Simulation summary

L12 Pt3Co by r2SCAN → absorptive part of the interband relative permittivity at 0.5 eV 43, absorptive part of the interband relative permittivity at 0.75 eV 63, absorptive part of the interband relative permittivity at 1 eV 55, absorptive part of the interband relative permittivity at 1.25 eV 42, absorptive part of the interband relative permittivity at 1.5 eV 33, absorptive part of the interband relative permittivity at 2 eV 31
BaV3B4O12 (space group P1) by r2SCAN+U shifted to the HSE06 gap → calculated excess of the optical onset over the energy gap 0.01 eV, direct optical absorption onset E_onset at 10 μm⁻¹ 1.34 eV, α_dir(589 nm) 0.00 per μm, photovoltaic efficiency limit of a 0.5 μm film from direct optical transitions 25.6 %